Calculated properties

Q: What does PBEsol+DMFT give for Be15FeCu16 [Fm-3m, cubic]?
A: The largest persistent d-electron local moment in the paramagnet is 1.455 μ_B and the maximum equal-time d-shell moment is 2.093 μ_B.

Task: estimate the HSE06 result for a (001)-oriented WCr surface [P4/nmm, tetragonal] (6.0 Å film).
Answer: computed electronic band gap 0.0 eV

Q: What does BEEF-vdW give for As substituting for Zn in ZnMoO4 [P2/c] (1 in 4)?
A: The total spin moment m_s of the cell is 0.999 μ_B.

Q: What does HSE06 give for a (11-20)-oriented Rb4BeP2 surface [R-3m, rhombohedral] (8.6 Å film)?
A: The computed min. direct gap is 0.735 eV.

Task: estimate the r2SCAN result for CsSrBi [P4/nmm].
Answer: ΔH_f -0.9 eV/atom

Q: What does PBEsol give for the (100) surface of NpIr2Si2 [P4/nmm] (8.2 Å film) (remark: not the ground state)?
A: The E_vac − E_F is 4.4 eV.

Task: estimate the HSE06 result for a neutral vacant fluorine site (site 2 of 3) in Sc2InF7 [Cmmm, orthorhombic] (30-atom cell).
Answer: computed largest gap near E_F 2.178 eV, computed energy of the lowest unoccupied state relative to the highest occupied state 1.553 eV, total spin moment m_s of the cell 1 μ_B and highest spin magnetic moment among all atomic sites 0.090 μ_B

Task: estimate the PBEsol result for In substituting for Ga in AgCd2GaTe4 [I-42m] (1 in 4).
Answer: computed largest gap near E_F 0.413 eV and computed energy of the lowest unoccupied state relative to the highest occupied state 0.413 eV

Q: What does HSE06 give for NbFe4Rh [F-43m]?
A: The density of states N(E) averaged over approximately E_F ± 0.4 eV is 0.556 states/eV per atom, the spin polarisation in the vicinity of the Fermi level is -48.27 % and the highest spin magnetic moment among all atomic sites is 3.171 μ_B.

Task: estimate the PBEsol result for a neutral vacant aluminum site (site 4 of 5) in GaAl5N6 [Amm2, orthorhombic] (48-atom cell).
Answer: mean radial shift ⟨Δr⟩ of the defect's first neighbours (negative if inward) 0.103 angstrom and maximum displacement of a host atom from its unrelaxed position 0.314 angstrom

Task: estimate the vdW-DF2 result for an arsenic dopant on a phosphorus site (9-fold site) in Mn3Ru3ZnP4 [P-6m2, hexagonal] (1 in 12) (remark: doubtful: it includes the strain energy of another functional's geometry).
Answer: substitutional energy 0.8 eV

Task: estimate the r2SCAN result for a potassium dopant on a rubidium site in Rb2NiCl5 [I4mm, tetragonal] (1 in 8).
Answer: total spin moment m_s of the cell 4 μ_B and highest spin magnetic moment among all atomic sites 0.857 μ_B